DFT results

## Ca₄MgPtSi₂ in No. 140
r²SCAN results
formation energy: -0.64 eV/atom

## ordered AlGe₀.₅Si₀.₅Te₃ in No. 9
r2SCAN+rVV10 results
formation energy: -0.23 eV/atom

## ordered Sn₂.₈Si₃.₂Bi in No. 147, without spin polarization
r²SCAN results
formation energy: 0.10 eV/atom

## Co₂HfO₆Sn in No. 73
r2SCAN+U+rVV10 results
formation energy: -2.21 eV/atom

## As₄SiV₄ in No. 26
r2SCAN+rVV10 results
formation energy: -0.57 eV/atom

## Cr₂IrSe₅ in No. 13
r2SCAN+rVV10 results
formation energy: -0.58 eV/atom

## B₂O₆SrZr in No. 167
r²SCAN results
formation energy: -3.17 eV/atom

## BaMo₂O₆ in No. 64
r²SCAN results
formation energy: -2.48 eV/atom

## BaGeO₂ in No. 2
r²SCAN results
formation energy: -2.30 eV/atom

## TiTa3N6 in Ia-3
r²SCAN results
formation energy: -1.33 eV/atom

## Mg₃N₅PSi in No. 14
r2SCAN+rVV10 results
formation energy: -1.25 eV/atom

## Co₂InNi₃ in No. 11
r²SCAN results
formation energy: -0.05 eV/atom

## Na₂Si₂O₅·10H₂O in No. 5
r2SCAN+rVV10 results
formation energy: -1.44 eV/atom

## FeHgSn₂ in No. 187
r²SCAN results
formation energy: 0.12 eV/atom

## ordered MnSe₀.₅S₀.₅ in No. 187
r²SCAN results
formation energy: -1.00 eV/atom

## PdTe6O13 in P-1, no spin
HSE06+D3 results
formation energy: -0.89 eV/atom